When a neutral Rh interstitial in La6RuIr2Rh (space group R3) (30-atom cell, from the pure elements) is calculated with DFT-PBEsol, the formation energy E_f is -0.71 eV. When a neutral tungsten vacancy (V_W) in WNbS₄ (space group P1) (36-atom cell, from the pure elements) is calculated with DFT-r2SCAN (remark: doubtful: it includes the strain energy of another functional's geometry), the formation energy E_f is 6.05 eV. When a neutral silicon vacancy (V_Si) (site 1 of 3) in Ni₃RhLa₂Si₄ (space group P4̄m2) (30-atom cell, from the pure elements) is calculated with DFT-HSE06 (remark: doubtful: it includes the strain energy of another functional's geometry), the formation energy E_f is 2.43 eV. When a neutral S-on-Se antisite (site 2 of 2) in La4IrSe2S (space group P2/m) (32-atom cell, from the pure elements) is calculated with r²SCAN+D3(BJ)-ATM, the formation energy E_f is -0.26 eV. When a neutral Zr-on-Hf antisite (next to 9 Hf and 5 Pd) in Hf3ZrPd2 (space group P4mm) (24-atom cell, from the pure elements) is calculated with DFT-PBEsol, the formation energy E_f is 0.03 eV. We ran DFT-r2SCAN on a neutral cobalt-on-nickel antisite defect (Co_Ni) (site 3 of 3) in Ni₅Co₄Fe₃ (space group P4̄m2) (48-atom cell, from the pure elements) (remark: doubtful: it includes the strain energy of another functional's geometry) and found that its formation energy E_f is 0.17 eV. We ran DFT-r2SCAN on a neutral iodine vacancy (V_I) (site 2 of 2) in InGeI₃ (space group Cmcm) (30-atom cell, from the pure elements) (remark: doubtful) and found that its formation energy E_f is 2.49 eV. When a neutral phosphorus vacancy (V_P) in Sc₂PBi (space group R3̄m) (28-atom cell, from the pure elements) is calculated with DFT-r2SCAN, the formation energy E_f is 4.14 eV. We ran MACE-MPA-0 (machine-learned potential) on a neutral gold-on-magnesium antisite defect (Au_Mg) in Zn₂Au₄ScMg (space group R3̄m) (32-atom cell, from the pure elements) and found that its formation energy E_f is 1.30 eV. When a neutral Ta vacancy (site 2 of 2) in TaNbN2 (space group P-62m) (36-atom cell, from the pure elements) is calculated with DFT-PBEsol, the formation energy E_f is 3.71 eV. We ran DFT-r2SCAN on the neutral hydrogen interstitial (Hᵢ) in Mo₃TiSe₈ (space group P6̄m2) (36-atom cell, from the pure elements) (remark: doubtful: it includes the strain energy of another functional's geometry) and found that its formation energy E_f is 0.11 eV. When a neutral gold vacancy (V_Au) (next to 6 Au and 8 Sc) in Au₃Sc₄Ge (space group R3̄m) (32-atom cell, from the pure elements) is calculated with DFT-r2SCAN, the formation energy E_f is 2.12 eV. We ran DFT-PBEsol on a neutral In-on-Sb antisite (next to 4 In) in InGaPSb (space group Pmm2) (32-atom cell, from the pure elements) and found that its formation energy E_f is 0.78 eV. When a neutral copper vacancy (V_Cu) (site 6 of 7) in ZnCu₁₄Mn (space group Amm2) (48-atom cell, from the pure elements) is calculated with r²SCAN+rVV10 (remark: doubtful: it includes the strain energy of another functional's geometry), the formation energy E_f is 1.40 eV. We ran MACE-MPA-0 (machine-learned potential) on a neutral C interstitial in K2NbRuO6 (space group Fm-3m) (30-atom cell, from the pure elements) and found that its formation energy E_f is 2.37 eV. We ran DFT (LDA) on a neutral nickel vacancy (V_Ni) (4-fold site) in Ni₅CuTe₈ (space group I4̄m2) (28-atom cell, from the pure elements) (remark: doubtful: it includes the strain energy of another functional's geometry) and found that its formation energy E_f is 0.16 eV. We ran DFT (LDA) on a neutral arsenic vacancy (V_As) (site 3 of 3) in GaIn₃P₂As₂ (space group P4̄m2) (32-atom cell, from the pure elements) (remark: doubtful: it includes the strain energy of another functional's geometry) and found that its formation energy E_f is 2.47 eV. We ran DFT-PBEsol on a neutral calcium vacancy (V_Ca) in RuY₂LaCa (space group P4/mmm) (30-atom cell, from the pure elements) and found that its formation energy E_f is 1.24 eV. We ran r²SCAN+D3(BJ)-ATM on a neutral gallium vacancy (V_Ga) in Sn₄Ga₂In₅ (space group C2/m) (33-atom cell, from the pure elements) and found that its formation energy E_f is 0.07 eV. When a neutral strontium vacancy (V_Sr) (12-fold site) in Pd₄Sr₃Sb₄ (space group Pmmm) (33-atom cell, from the pure elements) is calculated with r²SCAN+SOC (remark: doubtful: it includes the strain energy of another functional's geometry), the formation energy E_f is 3.88 eV. When a neutral S interstitial in BaZnS2O8 (space group P-3) (36-atom cell, from the pure elements) is calculated with vdW-DF-C09, the formation energy E_f is 3.39 eV. We ran DFT-HSE06 on a neutral Ni-on-Sc antisite in ScNi2P2 (space group I4/mmm) (25-atom cell, from the pure elements) (remark: doubtful: it includes the strain energy of another functional's geometry) and found that its formation energy E_f is 3.73 eV. We ran r²SCAN+D4 on a neutral Se interstitial in Ca2Al2Se5 (space group P-3m1) (36-atom cell, from the pure elements) (remark: doubtful: it includes the strain energy of another functional's geometry) and found that its formation energy E_f is 1.49 eV. When a neutral niobium-on-aluminum antisite defect (Nb_Al) in Al₄Nb₂Y (space group I4/mmm) (28-atom cell, from the pure elements) is calculated with optB88-vdW (remark: doubtful: it includes the strain energy of another functional's geometry), the formation energy E_f is 1.41 eV.